DFT results

rev-vdW-DF2 gives Sc(N(CH3)2)3 adsorbed on Al/Sc-terminated Al3Sc(111) precovered with 6.9 CH3 per nm² (2.03 nm² cell) a Sc-N bond length within the adsorbate of 2.03 Å and a C-N bond length within the adsorbate of 1.45 Å.